Computed values

formula, space group, case, functional, remark, result
ZnGeF6, P-31c, -, DFT-PBEsol, -, G_VRH 32.75 GPa; modulus of elasticity (Hill average) 77.87 GPa; elastic constant C11 69.45 GPa; elastic constant C12 14.90 GPa; elastic constant C13 27.15 GPa
BaMn2F6, P-31m, -, PET-OMat-S (machine-learned potential), -, average volume per atom 17.4 Å3/atom
LaCrCl2F4, I4/mmm, biaxially strained by +2% in the (001) plane, DFT (LDA), -, theoretical electronic band gap 1.24 eV
Ni8Ag, I4/mmm, -, EAM (force field), -, minimum optical phonon frequency ω_min at the Γ point (imaginary modes negative) 134.6 cm⁻¹
In2Ga3As5, Cm, -, DFT-r2SCAN, -, electron effective mass 0.03 m_0
Hf3C2Sb, P63/mmc, +1.5% biaxial strain in the (0001) plane, HSE12s, -, electronic DOS in a window of about ±0.4 eV centered on the Fermi energy 0.308 states/eV per atom
MgAsP, C222, -, DFT-HSE06, -, average volume per atom 22.7 Å3/atom
CoPd5, R32, -, MEAM (force field), -, minimum optical phonon frequency ω_min at the Γ point (imaginary modes negative) 113.2 cm⁻¹
YIr2Si2, P4/nmm, -, DFT (LDA), -, electronic DOS in a window of about ±0.2 eV centered on the Fermi energy 0.509 states/eV per atom
MgAl3, I4/mmm, lattice parameters set to VAl3 values, HSEsol, -, electronic DOS in a window of about ±0.2 eV centered on the Fermi energy 0.296 states/eV per atom; mean Fermi speed 14.11 10⁵ m/s
Cd8SeS3Te4, C2, -, PBEsol+D3(BJ), doubtful: it includes the strain energy of another functional's geometry, formation energy -0.42 eV per atom
La2CdZnSb2O2, P-4m2, -, BEEF-vdW, -, B_0 54 GPa